First-principles data

formula; symmetry; system; functional; result
TaVC2; I4_1/amd; -1% axial strain in the [100] direction; PBEsol; "density of states N(E) averaged over approximately EF ± 0.2 eV 0.489 states/eV per atom; strain energy per atom 2.273 meV per atom; stress along the uniaxial loading direction (positive for tension) -7.354 GPa"
ZrW3Si4; Pmm2; +4.5% shear strain between [001] and [010]; rSCAN; density of states N(E) averaged over approximately EF ± 0.2 eV 0.381 states/eV per atom
Ni3PdSi4; Pm; +3.6% axial strain in the [001] direction; LDA; density of states N(E) averaged over approximately EF ± 0.2 eV 0.329 states/eV per atom
CoRu3; Imm2; -; LDA; "density of states N(E) averaged over approximately EF ± 0.2 eV 1.127 states/eV per atom; mean Fermi velocity ⟨vF⟩ 3.687 10⁵ m/s; maximum site-projected spin moment 0.000 μB"